compound, symmetry, case, theory, remark, result
Y6As2PS3, "P-1, no. 2", "Br incorporated on the S sublattice (Br_S) (site 2 of 2), 1 in 9", HSE06, -, DOS within ~0.4 eV of EF 0.281 states/eV per atom
fergusonite YNbO4, -, "S incorporated on the O sublattice (S_O) (3-fold site), 1 in 16", HSE06, -, unit-cell parameter a 7.188 angstrom; cell length b 11.23 angstrom; cell parameter along the c axis 5.140 angstrom; average distance from the impurity site to its closest neighbour 2.333 angstrom; atomic volume change ΔΩ/Ω0 4.871 %
delta-WN, "P-6m2, no. 187", "Ni incorporated on the W sublattice (Ni_W), 1 in 18", MS0, -, DOS within ~0.4 eV of EF 0.427 states/eV per atom
Tl6SePo2, "C2/m, no. 12", "(1 0 0) face, 8.9 Å film", HSE06, doubtful: it includes the strain energy of another functional's geometry, γ_surf 0.11 J/m^2
MoRh2Co, "I4/mmm, no. 139", -, PET-OMat-S (machine-learned potential), without LO-TO splitting, top zone-centre optical mode 221 cm^-1
Ca3Ag2Zn7, "R-3m, no. 166", -, HSE06, doubtful: it includes the strain energy of another functional's geometry, E_f -0.22 eV atom⁻¹
InGa3Al2P6, "C2, no. 5", "neutral In self-interstitial (In_i), 36-atom cell", r2SCAN, -, largest displacement magnitude among host-lattice atoms 2.376 angstrom
WNiSi, Pnma, "(001) surface, 6.9 Å film", HSE06, -, work function 4.43 eV
ordered Ga0.4Al0.6P, "I-4m2, no. 119", "neutral Ga-on-Al antisite (Ga_Al) (site 2 of 2), 50-atom cell", r2SCAN, -, calculated widest band gap in the vicinity of the Fermi level 1.911 eV; calculated gap between the highest occupied and lowest unoccupied levels 1.911 eV
TaV5C6, C2/m, -, HSE06, -, DOS within ~0.4 eV of EF 0.403 states/eV per atom
ordered ZnSi0.5Ge0.5As2, "Ama2, no. 40", -, PBEsol, -, DOS within ~0.4 eV of EF 0.123 states/eV per atom; alloy formation enthalpy from the Ama2 parent compounds ZnGeAs2 and ZnSiAs2 -7.177 meV/atom
WAl5, P6322, "Au substituting for Al (site 1 of 3), 1 in 30", r2SCAN+SOC, -, DOS within ~0.4 eV of EF 0.266 states/eV per atom
V10Mn, C2/m, "(100) surface, 20.6 Å film", r2SCAN+rVV10, -, calculated band gap 0.00 eV
ordered Ga0.75Al0.25P0.375As0.625, "Pm, no. 6", "neutral Al-on-P antisite (Al_P) (site 1 of 3), 32-atom cell", revTPSS, -, calculated widest band gap in the vicinity of the Fermi level 0.381 eV; calculated gap between the highest occupied and lowest unoccupied levels 0.000 eV
ordered LaIr2Sn1.5Ge0.5, "P-4m2, no. 115", "neutral Ir self-interstitial (Ir_i), 30-atom cell", r2SCAN, -, largest displacement magnitude among host-lattice atoms 1.293 angstrom
AgAsS, Pnma, "neutral S vacancy, 48-atom cell", HSE06, -, calculated widest band gap in the vicinity of the Fermi level 0.869 eV; calculated gap between the highest occupied and lowest unoccupied levels 0.869 eV